Computed values

DFT-r2SCAN gives a La2 O4 Se1 Si1(0 0 1) slab (#57) (outermost layer a half layer of LaSe, subsurface O, from the bulk band edges) an ionization energy of 4.39 eV.

DFT-HSE06 predicts that Zn on Ga's site in MgGa2SiN4 (I-42m) has a transition level above valence band (+1/0) of 0.11 eV, a transition level below conduction band (+1/0) of 4.08 eV, a transition level above valence band (0/-1) of 0.63 eV and a transition level below conduction band (0/-1) of 3.56 eV.

r2SCAN with HSE06 band edges predicts that V_Sr in Bi6 O20 P4 Sr1 (#2) (in the growth that favours it most) (remark: further charges may be stable) has a formation energy with Fermi level at valence band top (charge +2) of 2.68 eV, a formation energy with Fermi level at valence band top (charge +1) of 3.16 eV, a formation energy with Fermi level at valence band top (charge 0) of 3.68 eV, a formation energy with Fermi level at valence band top (charge -1) of 4.16 eV and a formation energy with Fermi level at valence band top (charge -2) of 5.20 eV.

DFT-HSE06 gives a Gd2 O14 S2 Te2 Zn1(0 0 1) slab (#2) (outermost layer a half layer of Zn, subsurface O, from the bulk band edges) an ionization energy of 7.46 eV.